Computed values

optB88-vdW predicts that the neutral N interstitial in Al2AgTe4 [P-42m] (28-atom cell, μi = μi(pure element)) (remark: doubtful: it includes the strain energy of another functional's geometry) has a formation enthalpy of 0.56 eV.
MACE-MPA-0 (machine-learned potential) predicts that a neutral vacant Sc site (site 2 of 2) in Sc6YLa [P-6m2] (24-atom cell, μi = μi(pure element)) has a formation enthalpy of 1.44 eV.
DFT (r2SCAN) predicts that a neutral Cu vacancy in BaPtCu [P-6m2] (24-atom cell, from the pure elements) has a formation enthalpy of 0.44 eV.
hybrid DFT (HSE06) gives a neutral Rh-on-vanadium antisite defect in RhV3Hf2 [R-3m] (24-atom cell, μi = μi(pure element)) (remark: doubtful: it includes the strain energy of another functional's geometry) a formation enthalpy of -1.19 eV.